DFT results

formula	symmetry	method	ΔH<sub>f</sub> [eV atom⁻¹]
Hg<sub>4</sub>Nb<sub>2</sub>Ta<sub>8</sub>C<sub>5</sub>	R-3m	DFT-r2SCAN	-0.51